Simulation summary

Task: estimate the SOGGA result for Co2Pd3Ni2 (No. 160).
Answer: magnetic moment 0.84 μB/atom

Task: estimate the DFT (PBEsol) result for S_O (site 3 of 3) in Ba3La4O9 (No. 146) (1 in every 18 substituted).
Answer: substitution energy 1.80 eV

Q: What does DFT (r2SCAN) give for NiZn6 (No. 63)?
A: The density of states within about 0.4 eV of the Fermi level is 0.254 states/eV per atom.

Task: estimate the r2SCAN+rVV10 result for ZrSnS4 (Pmn21).
Answer: formation energy -1.15 eV/atom

Q: What does DFT (PBEsol) give for In2Al2NAs3 (No. 25)?
A: The calculated band gap is 0.00 eV.

Task: estimate the DFT (r2SCAN) result for ordered AgAl0.5Ga0.5S0.5Se1.5 (No. 1).
Answer: mean distance from Ga to its 4 nearest neighbours 2.387 Å

Q: What does DFT (LDA) give for a neutral Mg vacancy in BaMg2S3 (Immm) (30-atom cell, from the pure elements) (remark: doubtful: it includes the strain energy of another functional's geometry)?
A: The formation energy is 5.53 eV.

Q: What does DFT (PBEsol) give for Zr_Nb (next to 12 Cr, 3 Nb and 1 W) in Nb3WCr8 (No. 156) (1 in every 9 substituted)?
A: The substitution energy is 0.02 eV.

Task: estimate the SevenNet-l3i5 (machine-learned potential) result for Sr6ZrO8 (Fm-3m).
Answer: volume 17.8 Å³/atom

Task: estimate the DFT (LDA) result for a neutral S vacancy in Ba3In2O4S2 (I4/mmm) (33-atom cell) (remark: doubtful).
Answer: net spin moment of the cell 0.124 μB and largest spin moment on one atom 0.048 μB

Task: estimate the DFT (r2SCAN) result for Sc_Zr (12-fold site) in Zr5Te4 (No. 87) (1 in every 15 substituted).
Answer: density of states within about 0.4 eV of the Fermi level 0.683 states/eV per atom

Q: What does DFT (LDA) give for the (100) face of MgCu2GeSe4 (No. 121) (14.3 Å slab)?
A: The ionization potential is 6.01 eV.